First-principles data

[vdW-DF3-opt1] ZnNiN (space group P4/mmm): C33 = 561.2 GPa, C44 = 26.56 GPa, polycrystalline Poisson's ratio ν (Hill average) = 0.381, longitudinal sound speed in the polycrystalline material = 5.617 km s⁻¹, transverse wave speed c_T in a polycrystalline solid = 2.462 km s⁻¹, Debye temperature Θ_D from the average sound velocity = 373.4 K
[rVV10] C1 I1 N1 (space group R3m, no. 160): C33 = 126.6 GPa, C44 = 3.24 GPa, polycrystalline Poisson's ratio ν (Hill average) = 0.268
[DFT (PBEsol)] Hf2AlO (space group P63/mmc): C33 = 236.4 GPa, C44 = 103.5 GPa, polycrystalline Poisson's ratio ν (Hill average) = 0.265, longitudinal sound speed in the polycrystalline material = 5.045 km s⁻¹, transverse wave speed c_T in a polycrystalline solid = 2.853 km s⁻¹, Debye temperature Θ_D from the average sound velocity = 381.6 K
[DFT (PBEsol)] La1 Pb1 Ru1 (space group P4/nmm, no. 129): C33 = 107.5 GPa, C44 = 5.77 GPa, polycrystalline Poisson's ratio ν (Hill average) = 0.357
[hybrid DFT (HSE06)] InB2NSb2 (space group P3m1), on the lattice of GaB2NSb2: C33 = 321.4 GPa, C44 = 47.98 GPa, polycrystalline Poisson's ratio ν (Hill average) = 0.296, longitudinal sound speed in the polycrystalline material = 6.011 km s⁻¹, transverse wave speed c_T in a polycrystalline solid = 3.234 km s⁻¹, Debye temperature Θ_D from the average sound velocity = 426.4 K
[DFT (r2SCAN)] Ag1 Cd1 Cu1 Se4 Si1 (space group I-4, no. 82): C33 = 72.25 GPa, C44 = 26.70 GPa, polycrystalline Poisson's ratio ν (Hill average) = 0.353, longitudinal sound speed in the polycrystalline material = 4.016 km s⁻¹, transverse wave speed c_T in a polycrystalline solid = 1.914 km s⁻¹, Debye temperature Θ_D from the average sound velocity = 222.3 K
[vdW-DF3-opt2] BiSeBr (space group P63mc): C33 = 26.81 GPa, C44 = 10.10 GPa, polycrystalline Poisson's ratio ν (Hill average) = 0.273
[DFT (r2SCAN)] AgPbTeF (space group P4/nmm): C33 = 66.32 GPa, C44 = 20.43 GPa, polycrystalline Poisson's ratio ν (Hill average) = 0.343, longitudinal sound speed in the polycrystalline material = 3.126 km s⁻¹, transverse wave speed c_T in a polycrystalline solid = 1.528 km s⁻¹, Debye temperature Θ_D from the average sound velocity = 180.7 K
[DFT (r2SCAN)] Fe4 Hf1 Ta1 (space group P-3m1, no. 164): C33 = 325.3 GPa, C44 = 80.95 GPa, max. atomic spin moment m_s = 2.582 μB, polycrystalline Poisson's ratio ν (Hill average) = 0.260, longitudinal sound speed in the polycrystalline material = 5.090 km s⁻¹, transverse wave speed c_T in a polycrystalline solid = 2.899 km s⁻¹
[DFT (LDA)] Cu2 Pb1 Sb2 Sr1 (space group P-3m1, no. 164): C33 = 70.13 GPa, C44 = 37.47 GPa, polycrystalline Poisson's ratio ν (Hill average) = 0.279, longitudinal sound speed in the polycrystalline material = 3.749 km s⁻¹, transverse wave speed c_T in a polycrystalline solid = 2.075 km s⁻¹, Debye temperature Θ_D from the average sound velocity = 238.9 K
[hybrid DFT (HSE06)] Br2 Cs1 H1 (space group I4/mcm, no. 140): C33 = 13.55 GPa, C44 = 3.91 GPa, polycrystalline Poisson's ratio ν (Hill average) = 0.294, longitudinal sound speed in the polycrystalline material = 2.114 km s⁻¹, transverse wave speed c_T in a polycrystalline solid = 1.141 km s⁻¹, Debye temperature Θ_D from the average sound velocity = 114.8 K
[DFT (PBEsol)] Ga3 La4 (space group R-3, no. 148): C33 = 69.94 GPa, C44 = 9.09 GPa, polycrystalline Poisson's ratio ν (Hill average) = 0.390, longitudinal sound speed in the polycrystalline material = 3.044 km s⁻¹, transverse wave speed c_T in a polycrystalline solid = 1.291 km s⁻¹, Debye temperature Θ_D from the average sound velocity = 146.1 K
[DFT (PBEsol)] Cu1 V7 (space group I4/mmm, no. 139): C33 = 274.1 GPa, C44 = 41.57 GPa, polycrystalline Poisson's ratio ν (Hill average) = 0.375, longitudinal sound speed in the polycrystalline material = 6.242 km s⁻¹, transverse wave speed c_T in a polycrystalline solid = 2.794 km s⁻¹, Debye temperature Θ_D from the average sound velocity = 401.6 K
[DFT (r2SCAN)] Ir1 Mo4 (space group I4/m, no. 87): C33 = 328.8 GPa, C44 = 109.3 GPa, polycrystalline Poisson's ratio ν (Hill average) = 0.365, longitudinal sound speed in the polycrystalline material = 5.656 km s⁻¹, transverse wave speed c_T in a polycrystalline solid = 2.610 km s⁻¹, Debye temperature Θ_D from the average sound velocity = 351.9 K
[DFT (r2SCAN)] Cu3 Nb1 V2 (space group P4/mmm, no. 123): C33 = 253.1 GPa, C44 = 118.5 GPa, polycrystalline Poisson's ratio ν (Hill average) = 0.339, longitudinal sound speed in the polycrystalline material = 5.732 km s⁻¹, transverse wave speed c_T in a polycrystalline solid = 2.827 km s⁻¹, Debye temperature Θ_D from the average sound velocity = 400.0 K
[DFT (r2SCAN)] Cu3 Nb1 Se4 (space group I-42m, no. 121): C33 = 89.06 GPa, C44 = 17.91 GPa, polycrystalline Poisson's ratio ν (Hill average) = 0.396, longitudinal sound speed in the polycrystalline material = 4.016 km s⁻¹, transverse wave speed c_T in a polycrystalline solid = 1.667 km s⁻¹, Debye temperature Θ_D from the average sound velocity = 201.0 K
[DFT (PBEsol)] Ta3Ru4Ti (space group I4/mmm): C33 = 353.8 GPa, C44 = 91.90 GPa, polycrystalline Poisson's ratio ν (Hill average) = 0.342, longitudinal sound speed in the polycrystalline material = 5.342 km s⁻¹, transverse wave speed c_T in a polycrystalline solid = 2.617 km s⁻¹, Debye temperature Θ_D from the average sound velocity = 353.6 K
[DFT (PBEsol)] Ag1 Li1 O4 W1 (space group I-4, no. 82): C33 = 62.92 GPa, C44 = 13.29 GPa, polycrystalline Poisson's ratio ν (Hill average) = 0.384, longitudinal sound speed in the polycrystalline material = 3.069 km s⁻¹, transverse wave speed c_T in a polycrystalline solid = 1.333 km s⁻¹, Debye temperature Θ_D from the average sound velocity = 179.5 K
[DFT (LDA)] N1 O2 Pb1 Ta1 (space group P4/mmm, no. 123): C33 = 422.8 GPa, C44 = 97.98 GPa, polycrystalline Poisson's ratio ν (Hill average) = 0.279, longitudinal sound speed in the polycrystalline material = 5.865 km s⁻¹, transverse wave speed c_T in a polycrystalline solid = 3.248 km s⁻¹, Debye temperature Θ_D from the average sound velocity = 459.8 K
[DFT (r2SCAN)] Ag1 Pb1 Sr1 (space group P-62m, no. 189): C33 = 57.60 GPa, C44 = 22.84 GPa, polycrystalline Poisson's ratio ν (Hill average) = 0.290, longitudinal sound speed in the polycrystalline material = 2.953 km s⁻¹, transverse wave speed c_T in a polycrystalline solid = 1.607 km s⁻¹, Debye temperature Θ_D from the average sound velocity = 175.2 K
[DFT (PBEsol)] LiScHf2O6 (space group R3): C33 = 231.2 GPa, C44 = 88.42 GPa, polycrystalline Poisson's ratio ν (Hill average) = 0.263, longitudinal sound speed in the polycrystalline material = 5.984 km s⁻¹, transverse wave speed c_T in a polycrystalline solid = 3.394 km s⁻¹, Debye temperature Θ_D from the average sound velocity = 496.2 K
[DFT (PBEsol)] Pb1 Rh4 Sc2 Zn1 (space group R-3m, no. 166): C33 = 277.0 GPa, C44 = 66.45 GPa, polycrystalline Poisson's ratio ν (Hill average) = 0.311, longitudinal sound speed in the polycrystalline material = 5.080 km s⁻¹, transverse wave speed c_T in a polycrystalline solid = 2.659 km s⁻¹, Debye temperature Θ_D from the average sound velocity = 354.2 K
[DFT (r2SCAN)] Au5Pt (space group P-62m): C33 = 217.8 GPa, C44 = 21.26 GPa, polycrystalline Poisson's ratio ν (Hill average) = 0.422, longitudinal sound speed in the polycrystalline material = 3.278 km s⁻¹, transverse wave speed c_T in a polycrystalline solid = 1.201 km s⁻¹, Debye temperature Θ_D from the average sound velocity = 157.5 K
[DFT (PBEsol)] alpha-GaAgO2: C33 = 438.4 GPa, C44 = 16.72 GPa, polycrystalline Poisson's ratio ν (Hill average) = 0.356